Y6IrO12 (space group R-3) by r2SCANh -> calculated minimum vertical gap between the valence and conduction bands 2.01 eV, calculated band gap with SOC 1.82 eV, D_calc 5.98 g/cc, E_compound − E_competing phases -16 meV/atom
RbMg4P3 (space group R-3m) by HSE06 hybrid DFT -> calculated minimum vertical gap between the valence and conduction bands 2.11 eV
Mg3WN4 (space group Pmn21) by HSE06 hybrid DFT -> calculated minimum vertical gap between the valence and conduction bands 4.98 eV, calculated band gap with SOC 4.81 eV
LaEuAlO4 (space group I4mm) by HSE06 hybrid DFT -> calculated minimum vertical gap between the valence and conduction bands 1.12 eV
NiTeO4 (space group P2/c) by HSE06 hybrid DFT -> calculated minimum vertical gap between the valence and conduction bands 2.69 eV
NiMnO2F2 (space group Cmmm) by r2SCAN+U -> calculated minimum vertical gap between the valence and conduction bands 0.66 eV
magnesium cyanamide (space group R-3m) by HSE06 hybrid DFT -> calculated minimum vertical gap between the valence and conduction bands 5.89 eV
Cu2ZnSiTe2S2 (space group P1) by HSE06 hybrid DFT -> calculated minimum vertical gap between the valence and conduction bands 2.10 eV
NaAlSe2 (space group I4/mcm) by B3LYP -> calculated minimum vertical gap between the valence and conduction bands 3.65 eV, calculated band gap with SOC 3.39 eV, D_calc 3.51 g/cc, E_compound − E_competing phases 76 meV/atom
Cd5OS4 (space group I-4m2) by r2SCAN+rVV10 -> calculated minimum vertical gap between the valence and conduction bands 1.15 eV
BaY2PdO5 (space group P4/mbm) by HSE06 hybrid DFT -> calculated minimum vertical gap between the valence and conduction bands 4.06 eV
Al2TeSe4 (space group I4/m) by HSE06 hybrid DFT -> calculated minimum vertical gap between the valence and conduction bands 2.68 eV, calculated band gap with SOC 2.18 eV, D_calc 4.38 g/cc, E_compound − E_competing phases 9 meV/atom
rhombohedral dysprosium oxyfluoride by HSE06+D3 (remark: 4f levels left out) -> calculated minimum vertical gap between the valence and conduction bands 6.70 eV
Cu3MgFe2O8 (space group C2/m) by r2SCANh -> calculated minimum vertical gap between the valence and conduction bands 0.84 eV, D_calc 5.36 g/cc, E_compound − E_competing phases 39 meV/atom
RbPt2Se3 (space group R-3m) by HSE06 hybrid DFT -> calculated minimum vertical gap between the valence and conduction bands 1.72 eV, calculated band gap with SOC 1.57 eV
sodium trivanadate (space group P21/m) by HSE06 hybrid DFT -> calculated minimum vertical gap between the valence and conduction bands 3.37 eV